{"formula": "V_O–Cl complex near the a-Al₂O₃/bixbyite In₂O₃(001) interface", "case": "in the amorphous Al₂O₃, 1.9 Å away from interface 1", "xc": "HISS", "remark": "one site in one model; includes a wider rearrangement of the stack; a lower structure may be missing; not checked against measurements", "BE w.r.t. free Cl atom (EF at bixbyite In₂O₃ VB edge, positive = bound) [eV]": -1.45, "energy released on binding a free Cl atom with the Fermi level in the middle of the band gap of bixbyite In₂O₃ [eV]": 0.33, "E_bind(Cl) (isolated-atom reference, exothermic positive, EF = E_CBM of bixbyite In₂O₃) [eV]": 2.10}
{"formula": "bixbyite In2O3", "sg": "Ia-3", "case": "interstitial F, charge 0, spin 1/2, about C1 symmetry", "xc": "HSE06", "N↑ − N↓ summed over all F atoms [electrons]": 0.07, "N↑ − N↓ summed over all In atoms [electrons]": -0.02, "N↑ − N↓ summed over all O atoms [electrons]": 0.94}
{"formula": "the reactant complex of the gas-phase reaction WCl5 + Si(OH)(CH3)(OSiH3)2 → W(OSi(CH3)(OSiH3)2)Cl4 + HCl", "case": "doublet; second reactant: a molecular model of a silanol beside a methyl; surface modeled: a low-k organosilicate", "xc": "PW6B95-D3(BJ)//ωB97X-D3(BJ)", "remark": "not checked against measurements; strong spin-orbit coupling is left out", "H − H(separated reactants) at 298 K [kJ mol⁻¹]": -89.0}
{"formula": "amorphous 2:1:2 indium-gallium-zinc oxide", "case": "In atom (bonded to 5 O at 2.04 to 2.30 Å), melt-quench model no. 2, without defects", "xc": "LAK on r2SCAN geometries", "remark": "such values missed their lab check, which had only other elements; a learned potential made the glass", "C_Q(¹¹⁵In) [MHz]": -241}
{"formula": "rock salt Al0.75Sc0.25N with Zn on 2.08% of the cation sites and O on 2.08% of the anion sites", "case": "stress-free, one quasi-random Al35Sc12ZnN47O cell", "xc": "r2SCAN+rVV10", "remark": "the same calculation in HSE06 missed its lab check", "calculated electronic band gap (counting any defect levels) [eV]": 2.27}
{"formula": "Mg-Zr co-doped h-BN-like GaN (16.7% Mg, 16.7% Zr of cation sites), constrained to be planar", "case": "unstressed, disorder represented by a single Ga₃₂Mg₈Zr₈N₄₈ quasirandom cell", "xc": "r2SCAN+rVV10", "V/N_cation [Å³]": 23.45, "lattice parameter ratio c/a": 1.341}
{"formula": "the gas-phase dissociative ionization e⁻ + AlMe(O2CH) → Al(O2CH)⁺ + CH3 + 2 e⁻", "xc": "ωB97M-V//ωB97X-D3(BJ)", "remark": "not checked against measurements", "thermochemical threshold at 0 K [eV]": 10.05}
{"formula": "O₂ interstitial in amorphous In-Zn oxide with a cation ratio of In:Zn = 1:3", "case": "void-adjacent site where it sits as triplet O₂ in charge state 0, one O not bonded to any metal, the other bonded to Zn at 2.27 Å", "xc": "HSE06 (relaxed in HSE06)", "remark": "a learned potential made the glass; not checked against measurements, and a related check on crystals missed; one site in one model; includes a lasting rearrangement of the glass", "effective U of the defect [eV]": 0.69}
{"formula": "reaction Ti(NH2)CpCl* → TiCpCl* + NH2* on N/Ti-terminated TiN(100)", "xc": "rev-vdW-DF2", "remark": "this method puts whole depositions too far uphill", "energy change of the surface reaction, each species adsorbed on its own [eV]": 1.18}
{"formula": "wurtzite-structure GaN with 41.7% of its cation sites occupied by Sc", "case": "(0001) film, +3% epitaxial strain, one Ga₂₈Sc₂₀N₄₈ SQS supercell", "xc": "PBEsol", "remark": "not checked against measurements", "piezoelectric coupling coefficient kt^2 [%]": 35.6}
{"formula": "osmium (Os)", "sg": "#194", "case": "W solute atom at an Os lattice site near the I2 SF on (0001)", "xc": "PBEsol on r2SCAN geometries", "remark": "not checked against measurements; the reference site may not be converged", "segregation energy at the site closest to the fault plane (negative = bound) [eV]": -0.057}
{"formula": "Si₀.₅Ge₀.₅(100)-2×1 surface with one hydrogen atom bonded to each end of every dimer", "case": "reaction Si-H* + aniline → Si-NHPh* + H2, supercell area 1.22 nm², p_gas = 10 Pa", "xc": "transition-state theory on optB88-vdW//r2SCAN+rVV10", "remark": "not checked against measurements; one random arrangement of the alloy", "250 °C desorption rate constant of the gaseous product, as log10(k/s⁻¹)": 12.7}
{"formula": "MoO(acac)(ads) → MoO(ads) + acac(ads) on Mo(110)", "case": "acac: acetylacetonate", "xc": "rev-vdW-DF2", "remark": "the barrier may be far too high, as the path may not begin at the reactant's lowest pose", "d(Mo–O) at the transition state for the bond being cleaved [Å]": 2.86, "abs(ν_imag) at the TS, rigid slab [cm⁻¹]": 61, "transition-state net Bader charge of the adsorbate [e]": -2.41, "ZPE(TS) − ZPE(reactant state) [eV]": -0.02}
{"formula": "NH₂-functionalized α-cristobalite SiO₂(101) (4.9 groups nm⁻²)", "case": "reaction N-H* + SiMe3(NMe2) → N-SiMe3* + HNMe2 (SiMe3(NMe2) = (dimethylamino)trimethylsilane), lateral cell area: 1.63 nm²", "xc": "optB88-vdW//r2SCAN+rVV10", "remark": "r2SCAN+rVV10 missed its lab check on barriers; the slab has a lower form; the surface is metastable, as it has a lower form", "reaction barrier from the adsorbed state [eV]": 1.31, "ETS − E(separated reactants) [eV]": 0.49}
{"formula": "dangling bond on an As atom bonded to two Ga and one Al, close to the interface of As-terminated GaAs(001) with Al₂O₃", "case": "1.0 Å into the GaAs from interface 2, the lower As-terminated (001) face of GaAs against Al2O3, total charge 0, reaction: among the atoms of As• + HF, a step that breaks As-H and Al-F and forms As-H and Al-F", "xc": "HISS", "remark": "one path at one site in one model; the dangling bond's spin starts on another atom; an end point may not be fully relaxed; not checked against measurements", "EFS − EIS [eV]": 1.17}
{"formula": "amorphous silicon nitride with excess silicon and 13 at.% incorporated H (SiN:H, simulated as Si₅₂N₅₆H₁₆)", "case": "reaction Si-Si + HF → Si-F + H-Si of one molecule with one Si-Si bond, at one 2.41 Å bond picked as typical, with the attacked Si bonded to 1 H, 2 N and 1 Si, and the leaving Si to 3 N and 1 Si at angles of 107°, 110° and 111° to the bond, with the molecule beside it, before it reacts", "xc": "r2SCAN+rVV10", "remark": "the glass is a bond-switching model", "atoms-in-molecules (AIM) charge on the Si undergoing attack [e]": 2.18, "atoms-in-molecules (AIM) net charge of the leaving silicon [e]": 2.37, "Bader charge on the F atom of the molecule [e]": -0.81, "QTAIM charge of the transferred H atom [e]": 0.68}
{"formula": "bare Pnma-NiSi(010) (shortest cell edge along b)", "case": "O atom (in C5MoO5; bonded to C; one of 5 alike) of reacted Mo(CO)6 (split into C5MoO5 (on Ni and Si) and CO (on Ni)), coverage 0.89 × 10¹⁴ cm⁻²", "xc": "r2SCAN on r2SCAN+rVV10 geometries", "remark": "the thin slab distorts; the surface is metastable, as it has a lower form; other products may be lower", "ground-state q_Bader(O) [e]": -1.12, "spread of initial-state O 1s binding-energy shifts over like sites (maximum minus minimum) [eV]": 0.14}
{"formula": "bare Ru(0001) surface", "case": "reaction MoO2Cl2 → MoOCl2* + O* at a full inhibitor layer of 3-hexyne (bound by hexyne → C6H9* + ½ H2; 3.2 per nm²), less one molecule per cell,, supercell area 1.57 nm², p_gas = 10 Pa", "xc": "transition-state theory on r2SCAN+rVV10", "remark": "not checked against measurements; from a constrained structure, not a true saddle; the product can fall back, so it assumes a further step that takes 1 s; with estimated vibrations", "lg(r_net / s⁻¹) per site, competing pathways excluded, T = 250 °C": 0.7, "lg(r_net / s⁻¹) per site, competing pathways excluded, T = 400 °C": -2.5, "lg(r_net / s⁻¹) per site, competing pathways excluded, T = 550 °C": -4.5}
{"formula": "single Ru adatom on Cu(100) with Ta in a quarter of its top layer", "xc": "PBEsol", "remark": "not checked against measurements; the adatom is metastable, as it's lower once it enters or rearranges the surface; it may sink or react before it hops; the adatom is partly embedded, or the surface buckles under it; the added element's arrangement is assumed", "lowest hopping diffusion barrier [eV]": 0.790, "barrier for replacement of a surface-layer atom by the adatom (exchange process) [eV]": 0.464}
{"formula": "intermediate in the aqueous cleavage of the Si-O bond of SiF3-OSO2OH (a cluster model of SiO2 in sulfuric acid) by HF with H3O⁺", "case": "3 further explicit waters, etchant at 1 mol/L, its parts already together, associative path; at this point: adduct", "xc": "B3LYP-D4/C-PCM", "Si–O distance to the leaving group [Å]": 1.697}
{"formula": "gaseous CoH(PF3)4", "xc": "PBE0-D3(BJ)", "μ [D]": 0.25, "E_HOMO [eV]": -8.02, "calculated HOMO-LUMO gap [eV]": 6.44, "zero-point energy, E_ZPE [kJ mol⁻¹]": 136.3, "S°(298 K) [J/(mol K)]": 606}
{"formula": "aluminum (Al)", "sg": "#225", "case": "(100) biaxial tension, equal in-plane strains, zero out-of-plane normal stress", "xc": "r²SCAN", "true stress averaged over the two in-plane directions at ε_biax = 0.8% [GPa]": 1.12, "true stress averaged over the two in-plane directions at ε_biax = 2% [GPa]": 2.61, "true stress averaged over the two in-plane directions at ε_biax = 4% [GPa]": 4.62, "true stress averaged over the two in-plane directions at ε_biax = 6% [GPa]": 6.14, "true stress averaged over the two in-plane directions at ε_biax = 8% [GPa]": 7.42, "true stress averaged over the two in-plane directions at ε_biax = 9% [GPa]": 7.55}
{"formula": "reaction AlCpI2* → AlI2* + (Cp)* on Al/Sc-terminated Al3Sc(111)", "xc": "rev-vdW-DF2", "remark": "this method missed its lab check", "forward activation barrier from the adsorbed reactant [eV]": 0.24, "transition-state energy referenced to the vapour-phase reactant [eV]": -2.22}
{"formula": "first intermediate in the aqueous cleavage of the Si-N bond of Si(NH2)2F-NHSiH3 (a cluster model of silicon nitride) by F⁻ with NH4⁺", "case": "3 further explicit waters, etchant at 1 mol/L, its parts already together, associative path; at this point: adduct", "xc": "B3LYP-D4/C-PCM", "Si–N distance to the leaving group [Å]": 1.743}
{"formula": "CHCHC + O → CCHC + OH reaction with all species adsorbed on Rh(211)", "xc": "r2SCAN+rVV10//rev-vdW-DF2", "remark": "not checked against measurements; the slab's lower magnetic state isn't used", "energy change of the surface reaction, each species adsorbed on its own [eV]": 0.18}
{"formula": "layered hexagonal (held flat) GaN with B on 8.33% of the cation sites", "case": "clamped to the wurtzite phase's (0001) plane at -2% biaxial strain, one quasi-random Ga44B4N48 cell", "xc": "r2SCAN+rVV10", "remark": "the same calculation in HSE06 missed its lab check", "calculated electronic band gap (counting any defect levels) [eV]": 2.49}
{"formula": "electron-impact cracking of TiHF₂ gas to TiHF⁺ + F + 2e⁻", "xc": "r2SCAN-D4//ωB97X-D3(BJ)", "remark": "not checked against measurements", "thermochemical threshold at 0 K [eV]": 14.11}
{"formula": "hydroxylated hexagonal La2O3(0001), with 10.0 OH per nm²", "case": "S atom (in CH3O3S; bonded to 3 O and C) of the adsorbed product of the step OH* + MeSO3H → O3SMe* + H2O, coverage 0.83 per nm²", "xc": "HSE06 ΔSCF on r2SCAN+rVV10 geometries", "remark": "its lab check passed, but had no case like this; one of several forms of this termination; the surface is metastable, as it has a lower form; the product may have lower forms; a little less sure, as it converged slowly", "BE(S 2p3/2) relative to E_vac of the surface prior to adsorption (single-line experimental calibration) [eV]": 172.77}
{"formula": "MnP-type NiSi(010) / about 5 Å of melt-quenched TaN / MnP-type NiSi(010) junction", "case": "3 small samples computed, value for the lowest in energy, bottom layer written first and top layer last, close-packed atomic rows parallel", "xc": "RPBE", "remark": "the same calculation in r2SCAN missed its lab check; a learned potential made the glass; the film has reacted with the leads", "W_sep (rigid) at the weakest rigid cut [J m-2]": 2.86, "relaxed work of separation at the weakest rigid cut [J m-2]": 1.85, "rigid work of separation (between the lower NiSi and the TaN) [J/m²]": 2.99, "rigid work of separation (between the TaN and the upper NiSi) [J/m²]": 2.86}
{"formula": "gas-phase reaction Co(CO)4 → Co(CO)3 + CO", "xc": "optB88-vdW//PBE0-D3(BJ)", "remark": "the same calculation in ωB97M-V missed its lab check", "ΔH_298K of reaction [kJ mol⁻¹]": 152.9}
{"formula": "gas-phase reaction TaCl5(NH3) → TaCl5 + NH3", "xc": "ωB97M(2)//PBE0-D3(BJ)", "remark": "not checked against measurements", "BDE at 298 K [kJ mol⁻¹]": 118.8}
{"formula": "CN* on Si-terminated t-WSi₂(112)", "xc": "rev-vdW-DF2", "remark": "this method missed its lab check", "formation energy E_f with respect to gaseous CH₄, NH₃ and H₂ [eV]": 2.28}